formula & symmetry & method & remark & result \\
\hline
AgScO & P4/nmm & MACE-MPA-0 (machine-learned potential) & - & B$_{0}$ 53 GPa \\
Mg2SnGeSe6 & R3 & PET-OMAD-S (machine-learned potential) & - & wavenumber of the lowest-lying optical phonon at the Brillouin zone centre (negative if imaginary) 61.70 cm^-1 \\
AuSrO$_{2}$ & C2/m & rVV10 & - & average volume per atom 16 Å3/atom \\
Ga$_{3}$In$_{2}$As$_{4}$Sb & Cm & SOGGA & - & calculated bandgap energy 0.0 eV \\
RbFrSeS$_{3}$ & Cm & hybrid DFT (HSE06) & - & calculated bandgap energy 0.0 eV \\
Cr$_{2}$Ba$_{3}$S$_{6}$ & I4/mmm & hybrid DFT (HSE06) & doubtful & calculated bandgap energy 0.4 eV \\
In$_{2}$B$_{3}$P$_{5}$ & Imm2 & DFT (PBEsol) & - & formation energy per atom -0.1 eV per atom \\
GaInPAs & Pm & DFT (PBEsol) & - & wavenumber of the lowest-lying optical phonon at the Brillouin zone centre (negative if imaginary) 45.37 cm^-1 \\